Simulation summary

tetragonal In2WO6 (indium tungsten oxide) (space group P42/mnm), (001) surface plane, 19.3 Å slab | HSE06 hybrid DFT | calculated energy band gap: 2.68 eV
trigonal ordered Mg0.5Cd0.25Zn0.25S(11-20) slab (space group P3m1), 6.0 Å slab | RPBE | calculated energy band gap: 2.90 eV
AlB3N4, two-dimensional crystal | PET-OMat-S (machine-learned potential) (remark: doubtful: the cell and its end members may not have kept one structure) | mixing enthalpy ΔH_mix with respect to BN and AlN in the same 2D structure: 245.5 meV atom⁻¹
thortveitite-type Cd2O7V2(110) slab, 11.1 Å slab | r2SCAN meta-GGA | surface energy σ: 0.53 J m⁻²
monoclinic ZnSnO3 (zinc tin oxide) (space group C2/m) | MACE-MPA-0 (machine-learned potential) | enthalpy of formation: -1.69 eV/atom
monoclinic Cs2SnSe3 (cesium tin selenide) (space group C2/m), substitutional strontium on the cesium site (Sr_{Cs}) (7-fold site), 8.33% Sr doping | r2SCAN meta-GGA | net spin magnetic moment per cell: 0.999 μB | maximum atom-resolved spin moment: 0.185 μB
hexagonal ordered Zr0.5Ti0.5N (space group P-6m2), neutral titanium vacancy (V_{Ti}), 36 atoms per supercell | DFT (PBEsol) | mean outward relaxation of the nearest neighbours around the defect: 0.115 Å | largest host-atom relaxation distance: 0.125 Å
rhombohedral MgSiTe3 (space group R3m), two-dimensional crystal, 3-layer | DFT-LDA (remark: doubtful) | workfunction: 5.09 eV
zinc-blende GaSb (space group F-43m) | PET-OMAD-S (machine-learned potential) | mean atomic volume: 28.5 Å3/atom
LiH (space group Fm-3m) | DFT (PBEsol) | calculated energy band gap: 2.73 eV
pyrite CuS2, neutral oxygen interstitial (O_{i}), S-rich limit, 24-atom supercell | DFT (PBE) | E_f: -0.10 eV
rhombohedral Ir-Ni compound IrNi3(11-20) slab (space group R-3m), 7.8 Å slab | r2SCAN+rVV10 | net spin moment: 0.75 Bohr magnetons per atom